DFT results

| Crystal | Space group | System | Theory | Remark | Result |
|---|---|---|---|---|---|
| lanthanum yttrium oxide (LaYO3) | C2/m | (010) facet, 5.7 Å film | DFT (PBEsol) | - | surface energy per unit area 1.3 J/m² |
| Ba3CdF8 | Pm | Lu substituting for Ba (site 1 of 3), 1 in 6 | PBE+D3 | doubtful: it includes the strain energy of another functional's geometry | energy of substitution -0.4 eV |
| SrAgAu4 intermetallic | Cmmm | - | PET-OMAD-S (machine-learned potential) | - | shear sound speed (polycrystalline) 1.571 km/s; θD from the mean sound velocity 191.8 K |
| antifluorite Rb2Se | Fm-3m | (111) surface, 4.6 Å film | PBE+D3(BJ) | - | calculated band-gap energy 1.6 eV |
| thallium aluminum indium selenide (Tl2AlInSe4) | I-42m | - | DFT (PBEsol) | doubtful: the cell and its end members may not have kept one structure | E_mix (ref. TlInSe2 and TlAlSe2, both I4/mcm) 2.543 meV/atom |
| cadmium zinc gallium oxide (CdZnGa4O8) | F-43m | Ni_Ga, 1 in 8 | DFT (PBEsol) | - | total magnetic moment per cell 0.999 μB; maximum atom-resolved spin moment 0.734 μB |
| Cd2ZnS3 | C2 | (100) surface, 6.0 Å film | r2SCAN+D4 | - | E_vac − E_VBM 6.2 eV |
| Mg4Ni3 intermetallic | C2/m | - | DFT (PBEsol) | - | calculated band-gap energy 0.0 eV |